Calculated properties

Calculations on tetragonal MgY₂Au [P4/mmm, #123] with MACE-MPA-0 (machine-learned potential) yield a C44 of 32.79 GPa, a VRH Poisson's ratio of 0.298, a polycrystalline longitudinal sound velocity of 3.616 km/s, a polycrystalline shear wave velocity of 1.939 km/s and a Debye temperature Θ_D from the average sound velocity of 219.4 K.